Calculated properties

Ge₃Lu₈O₂₀Pd (P1, no. 1) by HSE06 hybrid DFT => theoretical E_g 2.24 eV
O₁₃Te₅Yb₂ (P1̄, no. 2) by HSE06 hybrid DFT => theoretical E_g 3.78 eV
As₁₆Cd₄In₇NiSn₄ (I4̄, no. 82) by HSE06 hybrid DFT => theoretical E_g 0.00 eV
ordered Ba₂Hf₀.₈₇₅Zr₀.₁₂₅O₄ (P4/mmm, no. 123) by PBE0 => theoretical E_g 5.59 eV
silver vanadium technetium fluoride Ag₈V₇TcF₄₈ (P1̄, no. 2) by HSE06 hybrid DFT => theoretical E_g 1.40 eV
Sm3AlO6 (R-3) by HSE06 hybrid DFT (remark: 4f levels left out) => theoretical E_g 5.75 eV
Co₇Nb₈O₄₈SbSr₁₆ (C2/m, no. 12) by r2SCAN+U => theoretical E_g 0.00 eV
Bi2Sn3Se6 (R-3m) by r2SCAN+rVV10 => theoretical E_g 0.29 eV